DFT results

compound & space group & system & method & remark & result \\
\hline
SnMgTe2 & P3m1 & - & rVV10 & - & lowest zone-center optical phonon frequency (negative if imaginary) 19.97 cm-1 \\
rhombohedral InAu2Sb & R-3m & [1-100] axis strained uniaxially by +0.8% & PET-OMat-S (machine-learned potential) & doubtful: it relaxed to a cell whose proportions differ from the given one's by over 8% & lowest zone-center optical phonon frequency (negative if imaginary) 71.44 cm-1 \\
KBe4As3 & P4/mmm & - & GAM & - & lowest zone-center optical phonon frequency (negative if imaginary) -52.87 cm-1 \\
cubic MnZrF6 & Fm-3m & under biaxial strain of +1% in the (001) plane & HSE06 & doubtful: two programs disagree under PBEsol & lowest zone-center optical phonon frequency (negative if imaginary) 44.43 cm-1 \\
Hg5Se2Te3 & I-4m2 & - & PBEsol & - & lowest zone-center optical phonon frequency (negative if imaginary) 16.33 cm-1 \\
trigonal Ga3BN2P2 & P3m1 & - & HSE06 & - & lowest zone-center optical phonon frequency (negative if imaginary) 73.68 cm-1 \\
orthorhombic Sc3AlSi2 & Immm & under +3.38% shear between [100] and [010] & HSE06 & - & lowest zone-center optical phonon frequency (negative if imaginary) 154.4 cm-1 \\
trigonal CsScW2O8 & P-3m1 & - & PBEsol & - & lowest zone-center optical phonon frequency (negative if imaginary) 37.04 cm-1; ε_∞ (isotropic average) 3.026; long-wavelength refractive index n_∞ averaged over polarisation directions 1.739; birefringence (n_e − n_o) -0.065 \\
LaCuAs & P63/mmc & on the lattice of LaAgAs & PET-MAD-S 1.6 (machine-learned potential) & - & lowest zone-center optical phonon frequency (negative if imaginary) 64.78 cm-1 \\
tetragonal ordered Hf0.5Ti0.5Al & P4/mmm & under +1.5% shear between [001] and [110] & PET-MAD-S 1.6 (machine-learned potential) & - & lowest zone-center optical phonon frequency (negative if imaginary) 201.6 cm-1 \\
orthorhombic YNbO4 & Cmc21 & - & MACE-MPA-0 (machine-learned potential) & - & lowest zone-center optical phonon frequency (negative if imaginary) 69.02 cm-1 \\
Mn2FeSi & Pmmm & - & PET-OMat-S (machine-learned potential) & - & lowest zone-center optical phonon frequency (negative if imaginary) 159.6 cm-1 \\